With HSE06, we obtain for ZnGa2SnAs4 in I-4 a calculated bandgap of 0.95 eV.

With linear response in r2SCAN, we obtain for tetragonal TlCu2Se2 in #139 a r2SCAN electron-phonon coupling strength of 0.27.

With r2SCAN, we obtain for BPO3 in R3 a net magnetic moment μ of 0.00 μB/atom.

With HSE06, we obtain for tetragonal AcVO4 in #88 a calculated smallest valence-to-conduction band separation at the same k-point of 4.92 eV.